With PBEsol+DMFT, we obtain for FeSn2 (space group I4/mcm) (+4.5% shear strain between [100] and [001]) a largest lasting moment of a d shell in the paramagnet of 1.194 μB, a largest instantaneous moment of a d shell of 2.007 μB and a mass enhancement of the quasiparticles of 3.224.
With BEEF-vdW, we obtain for LaTa2Fe3 (space group P4/mmm) (spins alternating (110) planes) a density of states within about 0.4 eV of the Fermi level of 0.854 states/eV per atom and a largest spin moment on one atom of 0.000 μB.
Calculations on CaMg2CdSe4 (space group No. 69) with SCAN+rVV10 (remark: doubtful: it includes the strain energy of another functional's geometry) yield an energy of formation of -1.39 eV/atom.
With DFT-r2SCAN, we obtain for Ag2HgPbS2Te2 (space group No. 5) (-1% axial strain in the [010] direction) a longest distance from Pb to its first shell of neighbours of 2.895 Å and a mean transverse strain of 0.429 %.
Calculations on MgCd7S5Se3 (space group No. 156) with DFT-PBEsol yield an energy of formation of -0.68 eV/atom.
With DFT-PBEsol, we obtain for BaMgAgGa (space group No. 160) (3 GPa) a density of states within about 0.2 eV of the Fermi level of 0.610 states/eV per atom and a mean Fermi velocity of 3.460 10⁵ m/s.
Calculations on Ti4W5 (space group No. 164) (ε_biax = +2% in the (10-10) plane, all other strains zero) with EAM (force field) yield an energy relative to the unstrained cell of 20.87 meV/atom and a mean in-plane stress, positive in tension of 9.781 GPa.
Calculations on NaNdO2 (space group No. 166) (9 GPa) with optPBE-vdW (remark: doubtful: the cells may be in different spin or electronic states, so their differences needn't come from the stated change) yield a calculated band gap of 0.62 eV.